First-principles data

When a two-dimensional (2D) nanosheet of AuI in P42/ncm (1-layer slab) is calculated with LDA, the ionization potential (IP) is 4.97 eV.
We ran LDA on a sheet of MoWS4 in C2/m (3 layers) and found that its ionization potential (IP) is 5.45 eV.